First-principles data

crystal & space group & case & theory & result \\
\hline
Cu2PF & R-3m & at 6 GPa & GGA-PBEsol & cell length a 2.922 angstrom; lattice constant c 18.68 angstrom; density 6.388 g/cm³; nearest-neighbor distance averaged over all atoms 2.294 angstrom; min. P–1NN distance 2.299 angstrom; largest P–ligand distance in the first coordination shell 2.299 angstrom \\
In₄GaPAs₄ & #107 & - & GGA-PBE & electronic density of states near the Fermi level (within about 0.2 eV) 0.560 states/eV per atom \\
Sc5Al3N8 & Pm & - & GGA-PBE & min. Al–1NN distance 2.041 angstrom; largest Al–ligand distance in the first coordination shell 2.241 angstrom \\
KNbO₃ & #38 & (100) in-plane biaxial strain of +1% & HSE06@PBE & calculated VBM–CBM gap 3.94 eV \\